Computed values

Calculations on an Ag substitutional (AgSi) in silicon (charge 0, spin 1/2, about Cs symmetry, nucleus: Si with 3 Si at 2.32 to 2.35 Å and 1 Ag at 2.48 Å, 3.97 Å from the atom with the most spin) with HSE06 (remark: not the lowest state that a search found; not HSE06's ground state; may be spin-contaminated; sensitive to the k-mesh; rough, as it's sensitive to the k-mesh; the isotropic part lacks core polarization) yield an isotropic ²⁹Si hyperfine coupling a of 143 MHz and an axial ²⁹Si hyperfine coupling b (A∥ = a + 2b) of 39.4 MHz. Calculations on a carbon–silicon divacancy (VC–VSi) in 4H-silicon carbide (4H polytype, charge -1, spin 1/2, on the quasi-cubic site of C and the quasi-cubic site of Si, about Cs symmetry, nucleus: Si with 4 C at 1.84 to 1.90 Å, 1.84 Å from the atom with the most spin) with DD-PBE0 on HSE06 geometries (remark: the isotropic part lacks core polarization) yield an isotropic ²⁹Si hyperfine coupling a of 25.6 MHz and an axial ²⁹Si hyperfine coupling b (A∥ = a + 2b) of 0.68 MHz.